Compound, Theory, Result
CN|Si5|CH3 at −2.5% strain with 22×10¹² electrons per cm², "Our DFT code (LDA, rigid bands)", electric-field-induced change in Eg -61 meV
Br|Ge1Si1|H at −1% strain with 25×10¹² electrons per cm², "VASP (PBE, rigid bands)", electric-field-induced change in Eg 74 meV; gate bias (VG) 1.70 V; CET 1.38 nm
H|Si4|CH3 at +0.5% strain with 17×10¹² electrons per cm², "VASP (PBE, rigid bands)", electric-field-induced change in Eg -47 meV
H|Si3|NC at +1.5% strain with 12×10¹² electrons per cm², "VASP (PBE, rigid bands)", electric-field-induced change in Eg -41 meV; gate bias (VG) 1.76 V; CET 1.75 nm
H|Si3Ge1|H at −1.7% strain with 15×10¹² electrons per cm², "Our DFT code (LDA, rigid bands)", electric-field-induced change in Eg -122 meV
H|Ge4|H at +0.8% strain with 21×10¹² holes per cm², "Quantum ESPRESSO (PBE, charged gate)", electric-field-induced change in Eg -34 meV; gate bias (VG) -1.50 V
CH3|Ge4Si2|Br with 20×10¹² holes per cm², "VASP (PBE, rigid bands)", electric-field-induced change in Eg 161 meV; CET 1.78 nm
CN|Si2Ge2Si2|H at −3% strain with 7×10¹² electrons per cm², "Our DFT code (LDA, charged gate)", electric-field-induced change in Eg -55 meV; gate bias (VG) -3.15 V; CET 1.82 nm